Computed values

Ir2CoGe4(001) surface [#12] (11.1 Å film) was studied in r²SCAN+rVV10, where its WF equals 4.79 eV.
A two-dimensional crystal of HfVS2Se2 [#8] (1 layer) was studied in DFT (LDA) (remark: doubtful), where its WF equals 5.79 eV.
WCo4Al(10-10) surface [#164] (8.0 Å film) was studied in DFT (r2SCAN), where its WF equals 4.48 eV.
Within SOGGA, the (100) surface of CoSn4 [P4/nbm] (12.4 Å film) is found to have a WF of 4.07 eV.
Within DFT (LDA), MoReS2Te2(110) surface [#44] (5.0 Å film) is found to have a WF of 4.89 eV.
tricopper silicide(0001) surface [#194] (10.2 Å film) was studied in DFT-PBEsol, where its WF equals 4.96 eV.
Hf2Rh2In(100) surface [#127] (11.3 Å film) was studied in HSEsol, where its WF equals 3.72 eV.
Within DFT-PBEsol, the (10-11) surface of In3Se2 [R-3m] (10.5 Å film) is found to have a WF of 4.39 eV.
Within MS0, Zr2PtGe(010) surface [#11] (5.9 Å film) is found to have a WF of 3.61 eV.
MgRuGa(110) surface [#107] (11.2 Å film) was studied in DFT (LDA), where its WF equals 4.45 eV.
Within DFT-PBEsol, PtCuGa4(101) surface [#123] (13.5 Å film) is found to have a WF of 4.40 eV.
IrRhGe4(010) surface [#141] (8.3 Å film) was studied in hybrid DFT (HSE06), where its WF equals 4.68 eV.
MoCu(101) surface [#123] (8.7 Å film) was studied in DFT (LDA), where its WF equals 5.41 eV.
Sc2ZrN3(10-10) surface [#164] (5.5 Å film) was studied in optB88-vdW, where its WF equals 3.34 eV.
Within WC, Ag5Sn(100) surface [#65] (4.2 Å film) is found to have a WF of 4.13 eV.
The (110) surface of Gd2AgZn [P4/mmm] (5.1 Å film) was studied in PBEsol+U+SOC, where its WF equals 3.27 eV.
The (010) surface of CaZr5N6 [C2/m] (14.6 Å film) was studied in DFT-PBEsol, where its WF equals 2.88 eV.
Within BEEF-vdW, Rb2PtTe2(100) surface [#71] (6.0 Å film) is found to have a WF of 3.58 eV.
Ca2Pd6Sb3(10-10) surface [#189] (19.7 Å film) was studied in DFT (r2SCAN), where its WF equals 3.88 eV.
Within DFT-PBEsol, the (110) surface of Hf3ZrCo2 [Pmc21] (11.4 Å film) is found to have a WF of 3.45 eV.
Within hybrid DFT (HSE06), the (010) surface of Y2IrNi [P21/m] (8.1 Å film) is found to have a WF of 3.29 eV.
The (001) surface of IrRh2 [I41/amd] (11.4 Å film) was studied in DFT-PBEsol, where its WF equals 5.47 eV.
TiHg(101) surface [#123] (14.4 Å film) was studied in DFT (r2SCAN), where its WF equals 4.40 eV.
Mg3RhPt2In3(10-10) surface [#189] (6.7 Å film) was studied in HSE12, where its WF equals 4.15 eV.
Within hybrid DFT (HSE06), Ti2Nb2C3N(11-20) surface [#166] (7.7 Å film) is found to have a WF of 3.66 eV.
Mo3Co3Al2(10-10) surface [#155] (4.0 Å film) was studied in SOGGA, where its WF equals 4.30 eV.
Sc5SiS4(110) surface [#87] (5.8 Å film) was studied in HSE12s, where its WF equals 2.64 eV.
CaNiSiGe2(100) surface [#107] (8.4 Å film) was studied in vdW-DF-cx, where its WF equals 4.23 eV.
A two-dimensional crystal of Hf2TiTe6 was studied in hybrid DFT (HSE06) (remark: doubtful), where its WF equals 4.84 eV.
Within hybrid DFT (HSE06), CaCuIn(10-10) surface [#189] (19.1 Å film) is found to have a WF of 2.84 eV.
Within r²SCAN+D3(BJ)-ATM+SOC, the (110) surface of Mg4Rh5Ge [P4/mmm] (8.6 Å film) is found to have a WF of 4.38 eV.
Within TASK, Y3Au2Zn3(110) surface [#63] (8.1 Å film) is found to have a WF of 3.04 eV.